Calculated properties

DFT-r2SCAN gives w-Zn0.67Mg0.33O containing uncompensated V_O at 2.08% of the O sites (zero stress, one Zn32Mg16O47 special quasirandom structure (SQS)) (remark: not checked against measurements) an ε_⊥(0) relative to c at fixed strain of 7.72 and a clamped static relative permittivity along the c axis of 8.66.
r2SCAN+rVV10 gives wurtzite GaN with Mg on 16.7% of the cation sites and Ti on 16.7% of the cation sites ((0001) film at -2% biaxial strain, one quasi-random Ga32Mg8Ti8N48 cell) (remark: not checked against measurements) an ε_⊥(0) relative to c at fixed strain of 10.37 and a clamped static relative permittivity along the c axis of 11.88.
DFT-HSE06 gives GaN (wurtzite), Sr content 12.5% and Ti content 12.5% of cation sites (zero stress, one Ga36Sr6Ti6N48 special quasirandom structure (SQS)) (remark: not checked against measurements) an ε_⊥(0) relative to c at fixed strain of 11.51 and a clamped static relative permittivity along the c axis of 13.13.
r2SCAN+rVV10 gives w-GaN:B with B at 4.17% of cation sites ((0001) film, ε_xx = ε_yy = -1%, single SQS cell (Ga46B2N48)) (remark: not checked against measurements) an ε_⊥(0) relative to c at fixed strain of 9.38 and a clamped static relative permittivity along the c axis of 10.54.